Calculations on Cs6ZnBr8 [R-3] with r²SCAN+rVV10 shifted to the HSE06 gap yield a zero-frequency electronic refractive index of 1.72, an ε_∞ of 2.97, an index of refraction n for 589 nm light of 1.76, a long-wavelength refractive-index anisotropy of 0.001, a birefringence value (Δn) at λ = 589 nm of 0.001 and an Abbe number V_d of 33.

Calculations on Tl2SeS4 [C2/m] with r²SCAN+rVV10 shifted to the HSE06 gap yield a zero-frequency electronic refractive index of 3.35, an ε_∞ of 11.2, an index of refraction n for 589 nm light of 4.52, a long-wavelength refractive-index anisotropy of 0.870, a birefringence value (Δn) at λ = 589 nm of 2.040 and a direct absorption onset at α = 1 μm⁻¹ of 1.48 eV.